First-principles data

Calculations on AsBrHg3S4 [No. 186] with r²SCAN+D4 yield a heat of formation of -0.29 eV atom⁻¹.